Simulation summary

Formula & Symmetry & Case & Functional & Remark & Diffusion activation energy at constant vacancy concentration [eV] \\
\hline
ruthenium monosilicide (RuSi) & Pm$\bar{3}$m, No. 221 & vacancy-mediated silver diffusion, on Ru's site, paired with a vacancy of Ru & r²SCAN & this method missed its lab check; may not be converged with the cell's size; an upper bound & 3.52 \\
purple plague (AuAl$_{2}$) & Fm$\bar{3}$m, No. 225 & vacancy-mediated osmium diffusion, on Al's site, paired with a vacancy of Al & RPBE on r2SCAN geometries & the same calculation in r2SCAN missed its lab check & 0.61 \\
palladium silicide (Pd$_{2}$Si) & P$\bar{6}$2m, No. 189 & vacancy-mediated manganese diffusion, on Pd's site, paired with a vacancy of Pd & r²SCAN & this method missed its lab check & 1.10 \\
AlOs & Pm$\bar{3}$m, No. 221 & vacancy-mediated silver diffusion, on Os's site, paired with a vacancy of Os & optB86b-vdW on r2SCAN geometries & the same calculation in r2SCAN missed its lab check; an upper bound & 2.71 \\
rhodium aluminide (RhAl) & Pm$\bar{3}$m, No. 221 & vacancy-mediated silicon diffusion, on Al's site, paired with a vacancy of Al & RPBE on r2SCAN geometries & the same calculation in r2SCAN missed its lab check & 1.76 \\
zirconium carbide (ZrC) & Fm$\bar{3}$m, No. 225 & vacancy-mediated iron diffusion, on Zr's site, paired with a vacancy of Zr & r²SCAN & this method missed its lab check; a lower path may be missing & 2.37 \\